DFT results

Calculations on the 193Ir Mössbauer spectrum of V2MnIr2CuGa2 [#115] with r²SCAN yield an average isomer shift relative to Ir metal of 0.80 mm/s. Calculations on MgNi2O4 [#8] with HSE06 yield a largest absolute integrated magnetization in any Ni atomic sphere of 1.67 μB and a largest absolute integrated magnetization in any O atomic sphere of 0.17 μB. Calculations on RbBi2Cl7 [#65] with r2SCAN+rVV10 yield a nearest-neighbour Bi–Cl distance of 2.70 angstrom and a nearest-neighbour Rb–Cl distance of 3.63 angstrom. With r²SCAN, we obtain for Ti4AgSi4 [#12] a reflectivity for light of wavelength 450 nm of 43 %, a reflectivity for light of wavelength 550 nm of 49 %, a reflectivity for light of wavelength 633 nm of 51 % and a reflectivity for light of wavelength 650 nm of 51 %.